DFT results

| formula | case | functional | remark | energy of mixing from HfZrO4 and SnZrO4 as such sheets [meV/atom] |
|---|---|---|---|---|
| Zr2SnHfO8 | sheet | HSE | doubtful: it includes the strain energy of another functional's geometry | 13.77 |